First-principles data

Q: What does PET-OMAD-S (machine-learned potential) give for tellurium substituting for selenium in NiAs-type SeTi (P6₃/mmc) (substituted fraction x = 1/18)?
A: The energy of substitution is 1.28 eV.

Q: What does r²SCAN give for Ag₆Sn₂Sr (P4/mmm)?
A: The a is 4.697 Å and the lattice parameter c is 9.021 Å.